crystal	symmetry	case	theory	long-time d-shell moment in the paramagnet (maximum over sites) [Bohr magnetons]	maximum instantaneous local moment of a d shell [Bohr magnetons]	mass enhancement factor
intermetallic RuAg2Cu3	P3m1	+2.4% biaxial strain in the (0001) plane	PBEsol+DMFT	0.495	1.599	1.374